According to r2SCAN, tetragonal BaMg2F6 (P4/mmm) has an unsigned quadrupole coupling constant (QCC) of Mg of 2.21 MHz and a highest zero-field quadrupole resonance frequency of the Mg nuclei of 0.664 MHz.

At the r2SCAN level, hexagonal Ca2IrZn3 (P63/mmc) shows an unsigned quadrupole coupling constant (QCC) of Zn of 13.9 MHz and a highest zero-field quadrupole resonance frequency of the Zn nuclei of 3.71 MHz.

According to r2SCAN, ThNCl (P4/nmm) has an unsigned quadrupole coupling constant (QCC) of N of 0.250 MHz, a highest zero-field quadrupole resonance frequency of the N nuclei of 0.187 MHz, a chlorine electric field gradient (Vzz) of -0.30 ×10²¹ V/m², a chlorine electric field gradient (EFG) asymmetry parameter of 0.00, an unsigned quadrupole coupling constant (QCC) of Cl of 0.600 MHz and a highest zero-field quadrupole resonance frequency of the Cl nuclei of 0.300 MHz.

According to r2SCAN, tetragonal Zr2PdCu3In2 (P-4m2) has an unsigned quadrupole coupling constant (QCC) of Pd of 6.83 MHz, a highest zero-field quadrupole resonance frequency of the Pd nuclei of 2.05 MHz, an indium electric field gradient (Vzz) of -1.93 ×10²¹ V/m², an indium electric field gradient (EFG) asymmetry parameter of 0.91, an unsigned quadrupole coupling constant (QCC) of In of 36.0 MHz and a highest zero-field quadrupole resonance frequency of the In nuclei of 5.58 MHz.

According to r2SCAN, tetragonal PdZnAl (I4mm) has an unsigned quadrupole coupling constant (QCC) of Zn of 7.98 MHz, a highest zero-field quadrupole resonance frequency of the Zn nuclei of 2.39 MHz, an aluminum electric field gradient (Vzz) of -0.63 ×10²¹ V/m², an aluminum electric field gradient (EFG) asymmetry parameter of 0.00, an unsigned quadrupole coupling constant (QCC) of Al of 2.24 MHz and a highest zero-field quadrupole resonance frequency of the Al nuclei of 0.673 MHz.

At the r2SCAN+U level, orthorhombic CsAlVF6 (Imma) shows an unsigned quadrupole coupling constant (QCC) of Al of 4.84 MHz, a highest zero-field quadrupole resonance frequency of the Al nuclei of 1.45 MHz, a vanadium electric field gradient (Vzz) of -2.39 ×10²¹ V/m², a vanadium electric field gradient (EFG) asymmetry parameter of 0.27, an unsigned quadrupole coupling constant (QCC) of V of 3.00 MHz and a highest zero-field quadrupole resonance frequency of the V nuclei of 0.638 MHz.

At the r2SCAN+rVV10 level, BaPdSb (P63/mmc) shows an unsigned quadrupole coupling constant (QCC) of Pd of 61.6 MHz, a highest zero-field quadrupole resonance frequency of the Pd nuclei of 18.5 MHz, an antimony electric field gradient (Vzz) of -18.6 ×10²¹ V/m², an antimony electric field gradient (EFG) asymmetry parameter of 0.00, an unsigned quadrupole coupling constant (QCC) of Sb of 244 MHz and a highest zero-field quadrupole resonance frequency of the Sb nuclei of 73.3 MHz.

At the r2SCAN level, monoclinic In2TiTa2S6 (C2/m) shows an unsigned quadrupole coupling constant (QCC) of Ti of 13.3 MHz, a highest zero-field quadrupole resonance frequency of the Ti nuclei of 2.60 MHz, a tantalum electric field gradient (Vzz) of 8.86 ×10²¹ V/m², a tantalum electric field gradient (EFG) asymmetry parameter of 0.03, an unsigned quadrupole coupling constant (QCC) of Ta of 679 MHz and a highest zero-field quadrupole resonance frequency of the Ta nuclei of 146 MHz.